Computed values

compound & symmetry & system & functional & remark & result & observed \\
\hline
hafnia & P4$_2$/nmc, No. 137 & - & GGA-PBEsol & - & lattice constant a 3.552 Å; unit-cell parameter c 5.131 Å & - \\
GaNi$_2$Sb & Pmn2$_1$, No. 31 & (100) facet, slab thickness = 3.6 Å & LDA & - & calculated E$_g$ 0.00 eV & - \\
zirconium triselenide & P2$_1$/m, No. 11 & substitutional lanthanum impurity at the zirconium site, with 12.5% lanthanum & rev-vdW-DF2 & - & DOS within ~0.4 eV of E$_F$ 0.304 states/eV per atom & - \\
thortveitite-type magnesium pyroarsenate & - & (110) facet, slab thickness = 15.5 Å & HSE06@PBE & doubtful: the cells may differ in a second way, such as a distortion that only some of them made, so their differences needn't come from the stated change & ionization potential (IP) 9.02 eV & - \\
HfS$_2$Se$_2$Si$_4$Zr$_3$ & I4mm, No. 107 & - & r²SCAN & - & average volume per atom 18.0 A^3/atom & - \\
CuGaSSe & Cc, No. 9 & (010) facet, slab thickness = 11.5 Å & HSE06 & - & calculated E$_g$ 2.29 eV & bulk CuGaSSe (I-42d): optical gap = 1.92 eV (absorption) \\
ε-TiH2 & I4/mmm & (101) surface, 12.6 Å film & GGA-PBEsol & - & height difference between the highest and lowest nuclei in the film 11.73 Å; shortest nearest-neighbor distance 1.864 Å & - \\
CoFe2O4 & Fd-3m & Cr substituting for Co, 25% Cr & GGA-PBEsol & doubtful: the run may have ended in a false, metastable or unconverged electronic or spin state & DOS within ~0.4 eV of E$_F$ 0.902 states/eV per atom; spin polarization ratio near the Fermi energy -53.96 %; largest single-site spin moment (m$_{max}$) 2.375 Bohr magnetons & - \\